Simulation summary

crystal & space group & system & theory & result \\
\hline
Mn2Co3Pt4Ni3 & P2/m & - & GGA-PBEsol & electronic density of states near the Fermi level (within about 0.4 eV) 1.345 states/eV per atom; spin polarization near the Fermi level -10.77 %; highest spin magnetic moment among all atomic sites 3.186 μB \\
tetragonal Ti₂In₅ & P4/mbm & Tl(In) defect (site 1 of 2), substitution level 1/20 & GGA-PBEsol & electronic density of states near the Fermi level (within about 0.4 eV) 0.675 states/eV per atom \\
orthorhombic Sr₂Rh₄Sn₃Sb & C222 & Al(Sn) defect (5-fold site), substitution level 1/9 & HSE & electronic density of states near the Fermi level (within about 0.4 eV) 0.389 states/eV per atom \\
orthorhombic Nb₂Pd₂SiGe & Pmn2₁ & - & MS1 & electronic density of states near the Fermi level (within about 0.4 eV) 0.548 states/eV per atom \\